Simulation summary

| formula | space group | theory | remark | volume per atom [A^3/atom] |
|---|---|---|---|---|
| TaVN₂ | P4/mmm, no. 123 | revTPSS | doubtful | 9.9 |